## MoP2 (Cmc21)
GGA-PBEsol results
mean atomic volume: 14.3 Å³ per atom

## Co₄Ni₃Pt₃ (P3m1, #156)
GGA-PBEsol results
net magnetization: 0.99 Bohr magnetons per atom

## ordered Mg₀.₂₅Cd₀.₇₅Se (C2/m, #12), +2% uniaxial strain along [100]
vdW-DF results
N(E) within ~0.2 eV of E_F: 0.067 states/eV per atom

## C₂H₆N₁₀O₂ (P1̄, #2), -2% biaxial strain in the (001) plane
HSE06+BSE results
binding energy of the lowest Q = 0 exciton: 1.635 eV
energy of the lowest optically active exciton: 3.481 eV
index of refraction at 589 nm (excitons included): 1.913

## In6AlGaPtO8 (F-43m)
HSE results
calculated minimum direct energy gap: 1.822 eV

## CdPb₄Se₃Te₂ (R3̄m, #166)
GGA-PBEsol results
orientationally averaged effective hole mass (harmonic average): 0.234 mₑ

## lithium hexafluorotantalate (P4₂/mcm, #132)
r²SCAN results
calculated minimum direct energy gap: 6.469 eV

## BiCl₆InNa₂ (R3, #146)
rSCAN results
orientationally averaged effective hole mass (harmonic average): 1.843 mₑ